Calculations on TiHfSi2C4 [P3m1] with r²SCAN (remark: without LO-TO splitting) yield a highest optical phonon frequency at Γ of 831 1/cm.
Calculations on the cadmium arsenide CdAs2 [I4_122] (-0.75% uniaxial strain along [110]) with PBEsol (remark: without LO-TO splitting) yield a highest optical phonon frequency at Γ of 252 1/cm.